Relaxed structures from a DFT study of a free-standing (111) film of 8 cation layers cut from polar orthorhombic (Pca21) Hf0.5Zr0.5O2; polar axis c, Hf and Zr in alternate planes, with 4 × (O replaced by 2 F) on each face per 45 Å² cell

They can include metastable forms, forms that only their symmetry keeps from distorting, and reference structures, such as a clean host or a free molecule. Many lattices were held, and may come from another functional. Learned potentials proposed many of the starting structures, and made any amorphous part.

A film (16 F, 16 Hf, 56 O and 16 Zr atoms), relaxed in r2SCAN+rVV10:
104
Lattice="7.1419 0 0 3.5415 6.3552 0 0 0 39.8" pbc="T T F"
F 3.371 4.787 7.012
F 6.017 1.634 7.708
F 8.145 3.232 8.063
F 5.764 4.468 8.174
F 8.649 5.721 8.387
F 1.076 0.324 8.458
O 3.727 2.693 8.784
Zr 3.567 4.801 8.873
Hf 5.224 1.333 9.415
Zr 1.974 1.915 9.366
Hf 7.248 4.64 9.508
O 3.44 0.297 9.926
F 6.766 2.659 10
O 9.121 3.879 10.187
O 6.498 0.067 10.417
F 5.086 4.73 10.403
O 1.638 1.524 11.334
O 4.609 2.138 11.309
O 7.205 4.642 11.625
Zr 3.49 0.522 12.232
Hf 7.174 0.269 12.409
Hf 8.84 3.432 12.388
Zr 5.374 3.705 12.381
O 3.38 4.536 12.45
O 6.977 2.309 12.963
O 5.431 5.816 13.04
O 5.218 0.162 13.124
O 2.895 2.096 13.484
O 8.209 4.109 14.228
O 5.158 3.5 14.366
O 7.246 0.276 14.624
Zr 7.061 2.493 15.17
O 3.397 0.172 15.257
Zr 8.948 5.74 15.261
Hf 5.241 5.422 15.357
Hf 3.595 2.289 15.458
O 3.375 4.324 15.942
O 5.444 1.455 16.009
O 1.627 2.156 16.117
O 6.482 4.1 16.425
O 4.671 6.093 17.2
O 8.701 5.525 17.3
O 3.653 2.262 17.605
Zr 3.458 4.511 18.142
Zr 1.798 1.388 18.244
O 6.944 2.171 18.225
Hf 5.254 1.055 18.319
Hf 7.145 4.298 18.398
O 6.928 6.322 18.923
O 8.989 3.468 18.964
O 5.176 4.146 19.066
O 10.055 6.109 19.382
O 4.695 1.728 20.17
O 1.568 1.186 20.278
O 7.199 4.259 20.568
Zr 3.471 0.156 21.109
Zr 5.348 3.389 21.199
O 3.354 4.175 21.174
Hf 8.8 3.069 21.289
Hf 3.557 6.306 21.373
O 6.935 1.971 21.905
O 5.395 5.474 21.917
O 8.735 6.128 22.024
O 2.938 1.768 22.339
O 5.121 3.212 23.243
O 8.254 3.724 23.151
O 3.613 6.25 23.54
Zr 7.022 2.174 24.094
O 6.913 6.17 24.094
Zr 8.896 5.403 24.163
Hf 3.568 1.955 24.317
Hf 5.224 5.075 24.254
O 5.397 1.138 24.836
O 3.326 3.974 24.872
O 1.614 1.717 24.975
O 6.484 3.762 25.337
O 4.73 5.702 26.138
O 8.636 5.313 26.212
O 3.631 1.83 26.493
O 6.908 1.761 27.029
Zr 3.401 4.193 27.025
Zr 1.743 1.1 27.086
Hf 5.226 0.713 27.222
Hf 7.023 3.978 27.38
O 8.888 3.187 27.496
O 5.038 3.615 28.017
O 6.82 5.979 28.044
O 10.135 5.748 28.353
O 4.791 1.262 29.141
F 1.818 1.375 29.199
O 7.099 3.463 29.378
Zr 5.224 3.017 30.123
Zr 3.4 0.209 30.195
F 5.195 5.272 30.166
O 3.155 3.599 30.288
Hf 10.203 5.656 30.475
F 6.924 1.357 30.695
O 8.29 5.241 30.809
Hf 8.384 3.006 30.99
F 2.116 1.144 31.53
F 4.482 1.546 31.47
F 6.386 3.496 31.756
F 3.697 5.558 32.264
F 8.753 3.418 32.788

A film (16 F, 16 Hf, 56 O and 16 Zr atoms), relaxed in r2SCAN+rVV10:
104
Lattice="7.1419 0 0 3.5415 6.3552 0 0 0 39.9" pbc="T T F"
F 3.367 4.793 7.006
F 6.013 1.64 7.703
F 8.141 3.237 8.056
F 5.761 4.473 8.168
F 8.644 5.727 8.38
F 1.073 0.329 8.453
O 3.723 2.697 8.777
Zr 3.563 4.806 8.867
Hf 5.22 1.338 9.409
Zr 1.97 1.92 9.359
Hf 7.243 4.646 9.503
O 3.437 0.302 9.922
F 6.764 2.664 9.994
O 9.117 3.884 10.18
O 6.495 0.071 10.41
F 5.083 4.734 10.397
O 1.635 1.53 11.328
O 4.608 2.143 11.304
O 7.202 4.646 11.62
Zr 3.489 0.527 12.227
Hf 7.172 0.274 12.402
Hf 8.838 3.438 12.381
Zr 5.371 3.71 12.377
O 3.378 4.541 12.442
O 6.975 2.314 12.959
O 5.428 5.822 13.034
O 5.216 0.166 13.117
O 2.896 2.103 13.477
O 8.209 4.113 14.223
O 5.157 3.508 14.362
O 7.244 0.279 14.618
O 3.397 0.177 15.247
Zr 7.061 2.498 15.165
Zr 8.947 5.745 15.253
Hf 5.241 5.429 15.352
Hf 3.594 2.294 15.451
O 3.375 4.329 15.939
O 5.443 1.461 16.002
O 1.627 2.158 16.109
O 6.485 4.107 16.418
O 4.674 6.098 17.196
O 8.702 5.534 17.294
O 3.653 2.267 17.6
Zr 3.459 4.517 18.136
Zr 1.798 1.394 18.242
O 6.946 2.177 18.215
Hf 5.255 1.062 18.311
Hf 7.147 4.305 18.39
O 6.93 6.328 18.919
O 8.989 3.476 18.954
O 5.179 4.151 19.059
O 10.058 6.117 19.376
O 4.699 1.735 20.165
O 1.57 1.199 20.275
O 7.202 4.261 20.562
Zr 3.478 0.16 21.104
Zr 5.35 3.401 21.187
O 3.36 4.178 21.154
Hf 8.806 3.081 21.289
Hf 3.552 6.303 21.368
O 6.933 1.974 21.895
O 5.398 5.485 21.91
O 8.733 6.127 22.023
O 2.943 1.77 22.341
O 5.118 3.24 23.236
O 8.27 3.732 23.152
O 3.614 6.232 23.538
Zr 7.02 2.171 24.047
O 6.9 6.164 24.128
Zr 8.89 5.416 24.213
Hf 3.571 1.959 24.316
Hf 5.21 5.073 24.261
O 5.402 1.157 24.76
O 3.318 3.955 24.911
O 1.595 1.698 24.971
O 6.514 3.756 25.333
O 4.683 5.668 26.16
O 8.68 5.366 26.263
O 3.651 1.801 26.491
Zr 1.762 1.075 27.035
O 6.902 1.733 27.126
Zr 3.421 4.178 27.081
Hf 7.052 3.91 27.341
Hf 5.197 0.737 27.416
O 1.757 3.146 27.503
O 6.758 5.934 27.896
O 5.088 3.466 28.035
O 10.032 5.686 28.434
F 1.768 1.175 29.128
O 4.657 1.143 29.369
O 7.26 3.936 29.488
Zr 6.765 6.032 29.98
F 2.924 3.609 30.135
Zr 5.335 2.998 30.249
O 5.006 5.106 30.205
Hf 10.375 5.972 30.519
O 6.907 1.58 30.699
Hf 8.409 2.879 31.133
F 8.451 5.449 31.118
F 2.361 1.04 31.381
F 4.441 2.465 31.839
F 6.669 3.786 31.822
F 3.529 5.531 32.342
F 1.791 3.188 32.894

A film (16 F, 16 Hf, 56 O and 16 Zr atoms), relaxed in r2SCAN+rVV10:
104
Lattice="7.1419 0 0 3.5415 6.3552 0 0 0 40.1" pbc="T T F"
F 3.358 4.785 6.98
F 6.007 1.635 7.681
F 8.131 3.232 8.033
F 5.752 4.465 8.144
F 1.065 0.323 8.422
F 8.637 5.721 8.357
O 3.713 2.691 8.75
Zr 3.554 4.8 8.841
Zr 1.96 1.913 9.333
Hf 5.211 1.333 9.385
Hf 7.235 4.64 9.478
O 3.427 0.296 9.895
F 6.754 2.659 9.971
O 9.109 3.878 10.155
O 6.487 0.067 10.384
F 5.074 4.73 10.371
O 1.626 1.524 11.302
O 4.596 2.138 11.278
O 7.193 4.643 11.594
Zr 3.478 0.521 12.2
Zr 5.361 3.705 12.35
Hf 7.163 0.27 12.377
Hf 8.828 3.432 12.355
O 3.368 4.536 12.418
O 6.965 2.31 12.93
O 5.418 5.817 13.008
O 5.206 0.163 13.092
O 2.884 2.097 13.451
O 8.197 4.109 14.196
O 5.146 3.501 14.335
O 7.234 0.277 14.591
Zr 7.049 2.495 15.138
O 3.385 0.173 15.223
Zr 8.937 5.741 15.227
Hf 5.23 5.424 15.326
Hf 3.584 2.29 15.425
O 3.364 4.325 15.909
O 5.433 1.456 15.978
O 1.616 2.158 16.085
O 6.47 4.102 16.393
O 4.661 6.096 17.168
O 8.689 5.527 17.267
O 3.641 2.264 17.573
Zr 3.446 4.512 18.11
Zr 1.787 1.392 18.213
O 6.934 2.173 18.194
Hf 5.244 1.055 18.283
Hf 7.131 4.299 18.369
O 8.977 3.472 18.936
O 6.917 6.325 18.889
O 5.162 4.146 19.036
O 10.046 6.111 19.347
O 4.687 1.727 20.137
O 1.562 1.191 20.247
O 7.183 4.265 20.537
Zr 3.458 0.161 21.072
Zr 5.339 3.38 21.175
O 3.342 4.179 21.167
Hf 8.779 3.074 21.273
Hf 3.545 6.325 21.336
O 6.93 1.974 21.876
O 5.38 5.478 21.89
O 8.723 6.128 21.981
O 2.937 1.778 22.305
O 8.208 3.728 23.127
O 5.149 3.186 23.22
O 3.595 6.302 23.501
O 6.908 6.19 24.048
Zr 7.011 2.177 24.144
Zr 8.892 5.404 24.104
Hf 5.21 5.097 24.16
Hf 3.565 1.952 24.28
O 3.335 3.983 24.738
O 5.36 1.112 24.869
O 1.64 1.795 24.965
O 6.468 3.851 25.299
O 4.656 5.731 26
O 8.704 5.183 26.155
O 3.626 2.011 26.53
O 6.891 1.901 26.846
Zr 3.418 4.173 26.876
Zr 1.726 1.034 27.107
Hf 5.206 0.705 27.185
Hf 7.025 4.028 27.27
O 6.849 6.068 27.612
O 8.926 3.29 27.961
O 5.078 3.814 28.016
O 10.246 5.842 28.029
O 1.272 1.101 29.082
O 5.456 1.302 29.197
F 6.929 3.389 29.465
F 8.26 5.345 29.688
Hf 10.453 6.34 29.954
Zr 4.915 3.064 30.125
Hf 1.684 2.881 30.164
O 3.263 4.224 30.191
F 5.461 5.368 30.553
O 3.327 1.71 30.745
F 7.728 1.465 31.303
Zr 7.231 6.142 31.334
F 5.679 0.138 31.689
F 8.049 4.055 31.686
F 5.578 3.074 31.906
F 6.657 6.125 33.12

A film (16 F, 16 Hf, 56 O and 16 Zr atoms), relaxed in r2SCAN+rVV10:
104
Lattice="7.1419 0 0 3.5415 6.3552 0 0 0 40.3" pbc="T T F"
F 3.575 4.572 6.995
F 5.987 1.722 7.792
F 8.316 3.153 8.265
F 5.843 4.49 8.419
O 8.914 5.65 8.819
F 0.795 0.259 8.881
O 3.717 2.492 8.874
Zr 3.567 4.568 8.863
Hf 5.239 1.259 9.477
Zr 1.978 1.763 9.654
Hf 7.417 4.589 9.677
O 3.427 0.225 10.123
F 6.825 2.532 10.119
O 2.065 3.676 10.482
F 4.885 4.653 10.622
F 6.341 0.158 10.966
O 4.586 2.082 11.484
O 1.61 1.362 11.619
O 7.217 4.575 11.792
Zr 3.547 0.444 12.425
Hf 8.857 3.344 12.631
Zr 5.355 3.643 12.565
Hf 7.26 0.223 12.837
O 3.37 4.513 12.758
O 6.988 2.277 13.211
O 5.511 5.726 13.341
O 5.221 0.147 13.434
O 2.91 2.017 13.711
O 8.215 4.07 14.466
O 5.163 3.429 14.591
O 0.144 0.241 14.912
Zr 7.068 2.465 15.429
Zr 8.943 5.683 15.526
O 3.404 0.125 15.575
Hf 5.274 5.339 15.611
Hf 3.613 2.234 15.694
O 3.395 4.276 16.188
O 5.465 1.404 16.262
O 1.641 2.132 16.366
O 6.498 4.045 16.681
O 4.69 6.041 17.453
O 8.716 5.469 17.562
O 3.672 2.216 17.852
Zr 3.478 4.462 18.393
Zr 1.818 1.339 18.487
O 6.965 2.124 18.474
Hf 5.274 1.008 18.57
Hf 7.166 4.246 18.665
O 9.01 3.42 19.223
O 6.946 6.274 19.176
O 5.195 4.095 19.32
O 10.076 6.062 19.634
O 4.721 1.679 20.422
O 1.583 1.146 20.528
O 7.213 4.205 20.824
Zr 3.488 0.105 21.353
O 3.369 4.126 21.437
Hf 8.811 3.021 21.547
Zr 5.358 3.341 21.462
Hf 3.573 6.266 21.627
O 6.951 1.921 22.177
O 5.41 5.434 22.157
O 8.749 6.068 22.269
O 2.977 1.728 22.576
O 8.267 3.664 23.42
O 5.155 3.188 23.509
O 3.635 6.198 23.801
O 6.925 6.119 24.328
Zr 7.037 2.138 24.392
Zr 8.913 5.358 24.404
Hf 3.593 1.9 24.539
Hf 5.241 5.043 24.522
O 5.4 1.082 25.04
O 3.338 3.917 25.107
O 1.653 1.639 25.222
O 6.476 3.728 25.636
O 8.617 5.261 26.44
O 4.746 5.64 26.433
O 3.695 1.817 26.749
O 6.9 1.709 27.203
Zr 3.433 4.043 27.223
Zr 1.767 1.07 27.338
Hf 5.256 0.644 27.502
O 8.856 3.106 27.69
Hf 7.047 3.955 27.682
O 5.084 3.664 28.356
O 6.91 6.029 28.358
O 9.998 5.501 28.518
F 1.13 0.809 29.323
F 3.207 2.173 29.421
O 5.35 1.114 29.538
O 7.175 3.429 29.73
Zr 3.437 0.372 30.403
Zr 5.206 3.115 30.426
Hf 10.265 6.011 30.436
F 5.325 5.389 30.702
O 3.287 4.054 30.978
O 8.364 5.473 31.116
Hf 8.453 3.386 31.442
F 6.989 1.25 31.599
F 2.165 1.485 31.613
F 4.474 1.709 31.735
F 6.389 3.623 32.062
F 8.653 3.592 33.305

A film (16 F, 16 Hf, 56 O and 16 Zr atoms), relaxed in r2SCAN+rVV10:
104
Lattice="7.1419 0 0 3.5415 6.3552 0 0 0 40.7" pbc="T T F"
F 3.533 4.604 6.998
F 5.949 1.76 7.792
F 8.274 3.189 8.263
F 5.801 4.524 8.421
O 8.873 5.686 8.816
F 0.756 0.294 8.875
O 3.676 2.526 8.872
Zr 3.525 4.604 8.866
Hf 5.198 1.294 9.475
Zr 1.938 1.797 9.65
Hf 7.377 4.624 9.675
O 3.387 0.259 10.12
F 6.786 2.567 10.119
O 9.168 3.711 10.479
F 4.844 4.691 10.623
F 6.302 0.191 10.962
O 4.546 2.117 11.48
O 1.571 1.396 11.615
O 7.178 4.611 11.788
Zr 3.508 0.479 12.421
Hf 8.819 3.379 12.628
Zr 5.316 3.677 12.561
Hf 7.222 0.258 12.833
O 3.332 4.548 12.757
O 6.95 2.312 13.206
O 5.474 5.759 13.338
O 5.183 0.183 13.431
O 2.87 2.051 13.707
O 8.174 4.106 14.461
O 5.126 3.46 14.585
O 7.25 0.278 14.906
Zr 7.03 2.5 15.424
Zr 8.907 5.718 15.521
O 3.367 0.16 15.573
Hf 5.237 5.373 15.605
Hf 3.577 2.268 15.688
O 3.358 4.311 16.177
O 5.429 1.437 16.261
O 1.604 2.17 16.362
O 6.456 4.077 16.678
O 4.647 6.078 17.443
O 8.68 5.498 17.554
O 3.638 2.257 17.843
Zr 3.443 4.496 18.383
Zr 1.785 1.373 18.475
O 6.928 2.16 18.479
Hf 5.235 1.042 18.564
Hf 7.133 4.283 18.663
O 8.979 3.448 19.224
O 6.912 6.313 19.16
O 5.158 4.139 19.317
O 10.028 6.091 19.627
O 4.666 1.722 20.412
O 1.555 1.16 20.513
O 7.186 4.258 20.811
Zr 3.45 0.15 21.351
Hf 8.782 3.047 21.53
Zr 5.337 3.371 21.454
O 3.335 4.166 21.452
Hf 3.551 6.302 21.609
O 6.925 1.962 22.127
O 5.385 5.454 22.176
O 8.717 6.131 22.264
O 2.898 1.748 22.593
O 8.193 3.719 23.382
O 5.125 3.154 23.485
O 3.602 6.292 23.761
Zr 7.012 2.163 24.362
Zr 8.905 5.377 24.356
O 6.902 6.171 24.374
Hf 5.201 5.074 24.481
Hf 3.557 1.944 24.579
O 3.332 3.983 25.012
O 5.386 1.074 25.155
O 1.607 1.803 25.261
O 6.403 3.768 25.579
O 4.578 5.761 26.308
O 8.704 5.115 26.409
O 3.653 2.02 26.741
Zr 3.411 4.184 27.203
Hf 5.201 0.648 27.342
O 6.863 1.859 27.3
Zr 1.766 1.042 27.427
Hf 7.073 4.001 27.569
O 6.861 6.046 27.811
O 1.828 3.159 28.162
O 5.066 3.916 28.323
O 10.058 5.815 28.489
F 4.681 1.54 29.146
O 1.437 0.952 29.476
O 7.079 3.709 29.617
Zr 5.237 3.188 30.32
Hf 8.672 2.803 30.38
O 3.268 3.848 30.408
F 8.528 5.854 30.455
Hf 3.584 5.976 30.487
F 6.73 1.704 30.957
O 5.4 5.123 31.137
F 4.401 1.695 31.68
Zr 7.064 6.103 31.843
F 2.023 1.343 31.873
F 7.85 3.996 31.965
F 10.122 5.936 32.331
F 7.12 6.006 33.702
